Calculated properties

crystal & symmetry & case & theory & remark & ¹³⁹La isotropic hyperfine coupling constant [MHz] & anisotropic ¹³⁹La hyperfine coupling constant b (A∥ = a + 2b) [MHz] \\
\hline
hexagonal lanthanum sesquioxide & P-3m1, no. 164 & Al replacing La complexed with an O monovacancy, charge -1, spin 1/2, on the O site with 4 La at a mean 2.39 Å, about Cs symmetry, nucleus: La with 7 O at 2.37 to 2.81 Å, 3.91 Å from the atom with the most spin & DD-PBE0 on HSE06 geometries & hardly checked against measurements for such a metal; the orbital term is left out, and may be large; the isotropic part lacks core polarization & -7.85 & 2.65 \\